Calculated properties

| Crystal | Space group | Case | Method | Remark | ¹⁷O nuclear quadrupole coupling e²Qq/h [MHz] | Site spin magnetisation (Voronoi-cell integration) [electrons] |
|---|---|---|---|---|---|---|
| monoclinic HfO2 | P2_1/c | tellurium at the oxygen position, charge +1, spin 1/2, on the O site with 3 Hf at a mean 2.08 Å, about C1 symmetry, nucleus: O with 4 Hf at 2.17 to 2.26 Å, 2.85 Å from the atom with the most spin | r2SCAN on HSE06 geometries | this charge is never the stable one | -0.63 | 0.062 |
| corundum (Al2O3) | - | carbon at the aluminum position paired with lanthanum at the aluminum position, charge -2, spin 1/2, about C1 symmetry, nucleus: O with 3 Al at 1.77 to 1.83 Å, 2.43 Å from the atom with the most spin | r2SCAN on HSE06 geometries | - | 3.41 | 0.060 |